DFT results

With PBEsol, we obtain for AgNbO3 (Pm-3m) (on the lattice of AgWO3) an average distance from each atom to its closest neighbor of 2.109 Å and a mean bond length between the Nb site and its 6 nearest neighbours of 1.948 Å.